Simulation summary

Rh2Pt3 (#139)
functional: GGA-PBEsol
lowest Γ-point phonon frequency excluding acoustic modes (imaginary reported as negative): 75.51 cm^-1